Computed values

At the MACE-MPA-0 (machine-learned potential) level, Se substituting for Sb in InGa2As2Sb (P3m1) (1 in 4) shows a substitution energy of -0.36 eV.
When AlAs (F-43m) is measured, the band gap is 2.16 eV (298 K). According to HSE06@PBE, cubic AlAs has a calculated E_gap of 2.09 eV.